Calculated properties

We ran ωB97X-D3(BJ) on gaseous TaCl3(OiPr)2⁺ (doublet, cation of: trichlorodiisopropoxotantalum) and found that its Hirshfeld charge on Ta is 0.77 e, its minimum Hirshfeld charge on a single Cl atom is -0.09 e, its max. Hirshfeld charge on one Cl atom is 0.06 e, its least positive Hirshfeld charge on one isopropoxo ligand is 0.09 e, its most positive Hirshfeld charge on one isopropoxo ligand is 0.12 e and its Hirshfeld spin density on Ta is 0.01.